PET-MAD (a learned potential, unrelaxed) run on As_i in the a-Ti0.50Si0.50 layer of a contact to Si (site 1, coordination 4 Ti + 5 Si, sample 12) finished: E_seg relative to the bulk = 0.419 eV
OrbMol (a learned potential, on PBE0 structures) run on reaction between F3Si-OSiH3 and two molecules of HF finished: reaction barrier = 0.217 eV, net energy change on reaction = -0.058 eV